Calculated properties

1. In3Ga5Se8, two-dimensional crystal, both in-plane lattice constants changed by +1%: PBE electron affinity (EA) 4.44 eV
2. LiO4Br, two-dimensional crystal, with the lattice vectors of LiO4I: PBE+D3(BJ) electron affinity (EA) 4.99 eV
3. MgAu2SiS4, two-dimensional crystal: PBEsol electron affinity (EA) 3.48 eV
4. PtS2, two-dimensional crystal, with the lattice vectors of PtSe2: HSEsol electron affinity (EA) 4.79 eV
5. AsCl3, two-dimensional crystal: PBEsol electron affinity (EA) 4.26 eV
6. Mg2SnSe6O, two-dimensional crystal: r2SCAN+D3(BJ) (remark: doubtful) electron affinity (EA) 4.61 eV
7. BAs, sheet: PBE electron affinity (EA) 4.20 eV
8. TiBr2, sheet, +2.4% uniaxial strain along a shortest lattice vector, other dimensions held: r²SCAN electron affinity (EA) 4.32 eV
9. WSSe, two-dimensional crystal, both in-plane lattice constants changed by +1.2%: r²SCAN (remark: doubtful) electron affinity (EA) 4.39 eV
10. GeCrTe3, two-dimensional crystal: PBE electron affinity (EA) 4.62 eV
11. As2Te3, two-dimensional crystal: HSE06@PBE electron affinity (EA) 3.87 eV
12. ZrS2, two-dimensional crystal, uniaxial strain of +2% parallel to the shortest primitive vector: HSE06 electron affinity (EA) 4.94 eV
13. TiSn2S6, two-dimensional crystal, both in-plane lattice constants changed by +1.5%: PBE electron affinity (EA) 5.91 eV
14. PbPS3, sheet: SCAN electron affinity (EA) 4.10 eV
15. HfZrSe4, two-dimensional crystal: PBE0@PBE electron affinity (EA) 4.43 eV
16. SnSb2Te4, two-dimensional crystal: HSE03 electron affinity (EA) 4.31 eV
17. SnAs2Se4, two-dimensional crystal, with the lattice vectors of SnSc2Se4: rev-vdW-DF2 (remark: doubtful) electron affinity (EA) 4.86 eV
18. GaTe, sheet: HSE06+D3(BJ) electron affinity (EA) 3.60 eV
19. Sn2SeTe3, two-dimensional crystal: PW91 (remark: doubtful) electron affinity (EA) 4.58 eV
20. BaPbSn2F8, two-dimensional crystal, both in-plane lattice constants changed by +3%: PBE electron affinity (EA) 1.69 eV
21. BiSbTe3, two-dimensional crystal, both in-plane lattice constants changed by +0.5%: PBE0@PBE (remark: doubtful) electron affinity (EA) 3.92 eV
22. CuF2, two-dimensional crystal: LDA electron affinity (EA) 7.36 eV
23. Bi4SSe5, two-dimensional crystal: r²SCAN electron affinity (EA) 4.96 eV
24. HfZrSn4S12, two-dimensional crystal, uniaxial strain of +2% parallel to the shortest primitive vector: PBE electron affinity (EA) 5.65 eV
25. SnCdS2, sheet, on the lattice of SnCdSe2: rSCAN (remark: doubtful) electron affinity (EA) 4.29 eV
26. Sc2SeTe2, sheet, +1% uniaxial strain in its plane, at right angles to a shortest lattice vector: r²SCAN electron affinity (EA) 4.66 eV
27. PtTe2, sheet, +0.75% uniaxial strain along a shortest lattice vector: r²SCAN electron affinity (EA) 4.09 eV
28. GeS, two-dimensional crystal, +1.6% in-plane uniaxial strain perpendicular to the shortest lattice vector, other dimensions fixed: LDA electron affinity (EA) 3.82 eV
29. WS2, two-dimensional crystal, both in-plane lattice constants changed by +0.75%: HSE06 (remark: doubtful: the step to a band edge, which was taken from another method's bands, may not hold here) electron affinity (EA) 3.88 eV
30. Hf2ZrS2Se4, sheet, +1.5% uniaxial strain in its plane, at right angles to a shortest lattice vector: r²SCAN (remark: doubtful) electron affinity (EA) 4.97 eV
31. WTe2, two-dimensional crystal: LDA electron affinity (EA) 3.73 eV
32. Bi3SbTe6, two-dimensional crystal, uniaxial strain of -1.2% parallel to the shortest primitive vector: HSE06@PBE electron affinity (EA) 4.21 eV